amorphous InGaZnO4, In atom (bonded to 5 O; 3.04 Å from the defect) at interstitial H (charge +1; as a hydroxyl; nearest metals In at 2.5 Å, Ga at 2.6 Å, Ga at 2.7 Å, Zn at 2.7 Å and In at 3.0 Å); LAK on r2SCAN geometries (remark: such values missed their lab check, which had only other elements; a learned potential made the glass); C_Q (e²qQ/h) of ¹¹⁵In: -226 MHz